HSE06 run on monoclinic ordered CdTe0.125Se0.5S0.375 (space group Cm) finished: ΔH_f = -0.7 eV per atom
PET-MAD-S 1.6 (machine-learned potential) run on orthorhombic Ti3Ir2CuGaAl2 (space group Amm2) finished: ΔH_f = -0.8 eV per atom
GGA-PBEsol run on orthorhombic LaY5Sn3N2 (space group Imm2) finished: ΔH_f = -1.1 eV per atom
HSE06+D3(BJ) run on monoclinic TaSn3S6Se2 (space group Pm), free-standing 2D crystal, 1-layer-thick film (remark: doubtful: it includes the strain energy of another functional's geometry) finished: ΔH_f = -0.6 eV per atom
GGA-PBEsol run on Y4Ag2ZnAl (space group R-3m) finished: ΔH_f = -0.4 eV per atom
vdW-DF-cx run on orthorhombic Co2NiPd2Si10 (space group Immm) (remark: doubtful: it includes the strain energy of another functional's geometry) finished: ΔH_f = -0.3 eV per atom
SevenNet-l3i5 (machine-learned potential) run on BaCa2Ni3Sn3Ge6 (space group Fmm2) finished: ΔH_f = -0.4 eV per atom
OFR2 run on tetragonal V12Cr2FeRu (space group I4/mmm) finished: ΔH_f = -0.1 eV per atom
HSE06 run on monoclinic La6As2S (space group C2/m) finished: ΔH_f = -1.3 eV per atom
r²SCAN run on rhombohedral InGa2B2Sb5 (space group R3m) finished: ΔH_f = 0.2 eV per atom
HSE06 run on orthorhombic Ni5AgAu2In16 (space group I222) finished: ΔH_f = -0.2 eV per atom
GAM run on monoclinic RhCu5 (space group C2/m) (remark: doubtful: it includes the strain energy of another functional's geometry) finished: ΔH_f = 0.0 eV per atom